amorphous SiO2 with 4.1×10¹⁴ OH/cm², reaction [C2HN3]H* + RuO4 → [C2HN3]ORuO2(OH)* at a full inhibitor layer of 1,2,4-triazole (bound by triazole + OH* → C2H2N3* + H2O; 3.4 per nm²), 1.45 nm² cell, gas at 10 Pa; transition-state theory on optB88-vdW//r2SCAN+rVV10 (remark: not checked against measurements; one patch of a glass that a learned potential made; the slab has a lower form; with estimated vibrations); Arrhenius activation energy of the reaction from the adsorbed state (250 °C) 1.04 eV; log10 of the rate constant of the reaction from the adsorbed state in s⁻¹ (250 °C) 1.7; log10 of the reverse rate constant in s⁻¹ (250 °C) -5.6; log10 of the reaction probability per collision (250 °C) -9.7
amorphous Si3N4 surface with 4.3 NH2 nm⁻² and 4.3 NH nm⁻², reaction N-H* + GeH4 → N-GeH3* + H2, 1.16 nm² cell, gas at 10 Pa; transition-state theory on ωB97M-V//r2SCAN+rVV10 (remark: r2SCAN+rVV10 missed its lab check on sticking probabilities; its edge-sharing tetrahedra may be unusually reactive; one patch of a glass that a learned potential made; the slab has a lower form); Arrhenius activation energy of the reaction from the adsorbed state (250 °C) 1.98 eV; log10 of the rate constant of the reaction from the adsorbed state in s⁻¹ (250 °C) -7.9; log10 of the reverse rate constant in s⁻¹ (250 °C) -7.4; log10 of the reaction probability per collision (250 °C) -19.8
bare Ru(0001), reaction Ru(tmm)(CO)3 → C7H5O3Ru* + H* (by C-H scission; Ru(tmm)(CO)3 = tricarbonyl(trimethylenemethane)ruthenium) at a full inhibitor layer of CF3COOH (bound by CF3COOH → C2O2F3* + ½ H2; 6.3 per nm²), less one molecule per cell,, 1.57 nm² cell, gas at 10 Pa; transition-state theory on r2SCAN+rVV10 (remark: not checked against measurements; from a constrained structure, not a true saddle; the inhibitors move aside, over an unknown barrier; the top may be a constrained point on the way into the layer; with estimated vibrations); Arrhenius activation energy of the reaction from the adsorbed state (250 °C) 1.96 eV; log10 of the prefactor of the reaction from the adsorbed state in s⁻¹ (250 °C) 12.1; log10 of the rate constant of the reaction from the adsorbed state in s⁻¹ (250 °C) -6.8; log10 of the reverse rate constant in s⁻¹ (250 °C) -4.7; log10 of the reaction probability per collision (250 °C) -22.0